Within DFT-r2SCAN, tetragonal V3Mo2Rh [No. 123] is found to have a resistivity from phonons at 300 K (in the basal plane) of 30.11 μΩ cm, a resistivity from phonons at 300 K (along c) of 42.24 μΩ cm, an electron-phonon coupling constant λ of 0.551 and an electrons' mean free path at 300 K of 5.758 nm.
orthorhombic ordered AlP0.2As0.2Sb0.6 [No. 44] (at a pressure of 3 GPa) was studied in r²SCAN+D3(BJ) (remark: without LO-TO splitting), where its highest zone-center phonon equals 415 cm⁻¹.
Within MACE-MPA-0 (machine-learned potential), cubic V3Zn [No. 223] (constrained to the V3Au lattice) (remark: without LO-TO splitting) is found to have a highest zone-center phonon of 148 cm⁻¹.
moganite (silica) was studied in DFT-r2SCAN, where its shortest distance from O to its first shell of neighbours equals 1.611 Å and its longest distance from O to its first shell of neighbours equals 1.620 Å.